In the lab, bulk Pt (phase not stated) shows a band gap of 0 eV (a metal, no gap). r2SCAN+SOC predicts that the (110) surface of tetragonal Pt (I4/mmm) (7.1 Å film) has a computed band gap of 0.0 eV.
HISS gives the (010) surface of monoclinic CuAlSSe (Cc) (15.3 Å film) a computed band gap of 3.2 eV.
DFT (PBEsol) gives tetragonal Cs2InBr5 (P4/mmm) a computed band gap of 1.8 eV.
HSE06 hybrid DFT gives the (100) surface of tetragonal BaAg2Ge2 (I4/mmm) (4.6 Å film) a computed band gap of 0.0 eV.
HSE06 hybrid DFT predicts that the (010) surface of triclinic Pd5Au4Ag2 (P-1) (9.6 Å film) has a computed band gap of 0.0 eV.
SOGGA gives ZrV2N4 (Cmcm) a computed band gap of 0.0 eV.
HSE06 hybrid DFT predicts that the (010) surface of orthorhombic La5PAs4 (Immm) (9.1 Å film) has a computed band gap of 0.2 eV.
GW (G0W0 from r2SCAN) gives hexagonal NaSe (P6_3/mmc) a computed band gap of 2.1 eV.
HSE06 hybrid DFT gives monoclinic CsPdBr3 (C2/c) a computed band gap of 2.4 eV.
DFT (PBEsol) gives rhombohedral TiGa3O6 (R3) a computed band gap of 0.0 eV.
optB88-vdW predicts that orthorhombic Co5RuGe2Si (Amm2) has a computed band gap of 0.0 eV.
PBEsol+DMFT predicts that the (001) surface of RhAsTe (P213) (6.2 Å film) has a computed band gap of 0.4 eV.
SOGGA gives a (10-10) slab of MgSc2SnO6 (about 9 Å thick (on the ordered crystal's own axes), with In for the outermost Sc) a computed band gap of 1.0 eV.
DFT-LDA predicts that an ultrathin sheet of rhombohedral Nb2CSe2 (R-3m) (3 layers) has a computed band gap of 0.0 eV.
HSE06 hybrid DFT predicts that the (11-20) surface of Hf2CSe MAX phase (8.5 Å film) has a computed band gap of 0.0 eV.
HSEsol gives VPt8 (I4/mmm) a computed band gap of 0.0 eV.
In the lab, bulk Pd (Fm-3m) shows a band gap of 0 eV (a metal, no gap). DFT (PBEsol) gives the (0001) surface of rhombohedral Pd (R-3m) (13.6 Å film) a computed band gap of 0.0 eV.
HSEsol gives the (11-20) surface of hexagonal MnCuGa (P-6m2) (8.1 Å film) a computed band gap of 0.0 eV.
rev-vdW-DF2 gives the (100) surface of orthorhombic In2Ga3As2Sb3 (Imm2) (4.3 Å film) a computed band gap of 0.6 eV.
DFT (PBEsol) gives Ca4Zn3Cu3Al2 (Pm) a computed band gap of 0.0 eV.
optB88-vdW predicts that tetragonal Pt3NiAl4 (P4/mmm) has a computed band gap of 0.0 eV.
HSE06 hybrid DFT gives hexagonal Co2Sn3 (P6_3/mmc) a computed band gap of 0.0 eV.
r2SCAN meta-GGA predicts that a (110) slab of Ba2Pt3 (about 7 Å thick, with Ag for the outermost Pt) has a computed band gap of 0.0 eV.
As measured, bulk LiYF4 (scheelite, I41/a) has a band gap of 10.3 eV (single crystal). HISS predicts that the (001) surface of tetragonal LiYF4 (10.7 Å film) has a computed band gap of 10.0 eV.